Calculated properties

LAK on r2SCAN geometries predicts that an O atom (bonded to 3 In and 1 Zn at 2.05 to 2.24 Å) in amorphous In-Zn oxide (In:Zn = 1:2) (defect-free, quenched sample 5) (remark: such values missed their lab check; a learned potential made the glass) has a ¹⁷O QCC (C_Q) of 1.19 MHz.

r2SCAN+rVV10 gives wurtzite GaN with Be on 8.33% of the cation sites and Hf on 8.33% of the cation sites (stress-free, one quasi-random Ga40Be4Hf4N48 cell, lowest unconstrained path found for polarization reversal in 48 formula units) a transition-state volume per cation of 23.11 Å^3, a c/a ratio at the saddle point of 1.627 and a theoretical bandgap (at the transition state) of 2.16 eV.